Within PET-MAD-S 1.6 (machine-learned potential), BInP2 [R3m] is found to have a volume of 18 Å³/atom.